Calculated properties

crystal; space group; system; method; remark; substitution energy [eV]
wurtzite cadmium selenide; -; vanadium dopant on a Cd site, 1 in every 18 substituted; r2SCAN meta-GGA; doubtful: the k-mesh, or the interpolation on it, may be too coarse; 0.61
Y5Ga2Sn; Fmmm; In substituting for Sn, 1 in 4; HSE06 hybrid DFT; -; 0.74
Al3GaCu4Y2; P-4m2, tetragonal; Ge_{Ga}, 1 in every 4 substituted; BEEF-vdW; doubtful: it includes the strain energy of another functional's geometry; -0.03
VTaN; P3m1, trigonal; Nb_{Ta}, 1 in every 9 substituted; DFT (PBEsol); -; 0.03
ZrSiC2; P3m1, trigonal; Nb_{Zr}, 1 in every 9 substituted; DFT-LDA; doubtful: it includes the strain energy of another functional's geometry; 0.65
Sn6Ge5Si5; P3m1, trigonal; Ga_{Ge} (site 3 of 5), 1 in every 15 substituted; r2SCAN meta-GGA; -; 0.09
Sc7Cl12; R-3, rhombohedral; Al_{Sc} (6-fold site), 1 in every 14 substituted; r2SCAN meta-GGA; -; 3.23
wurtzite-stannite CdCu2SiS4; -; Pt_{Cd}, 1 in every 4 substituted; HSE06 hybrid DFT; doubtful: it includes the strain energy of another functional's geometry; 2.47
Mg2Cd2Se3Te; C2; S substituting for Se (site 2 of 2), 1 in 12; PBEsol+D3(BJ); doubtful: it includes the strain energy of another functional's geometry; -0.49
Rh3IrMg4; R-3m, rhombohedral; Al_{Mg} (next to 3 Ir and 5 Rh), 1 in every 16 substituted; MACE-MPA-0 (machine-learned potential); -; -1.80
Ga2AsSb; P1; Te substituting for As (site 2 of 2), 1 in 8; r2SCAN+D3(BJ)-ATM; doubtful; 0.87
Pt2SSe2Te; Cm, monoclinic; N_{S} (site 1 of 2), 1 in every 6 substituted; r2SCAN meta-GGA; doubtful: it includes the strain energy of another functional's geometry; 3.75